DFT results

r2SCAN+SOC run on Ca1 In1 Rh1 (Pnma), structure optimized with r2SCAN, axes chosen so that c > a > b finished: ⟨vF⟩ = 5.72 ×10⁵ m/s
HSE06 run on Lu1 Os2 (P63/mmc), r2SCAN lattice parameters and atomic positions finished: ⟨vF⟩ = 3.72 ×10⁵ m/s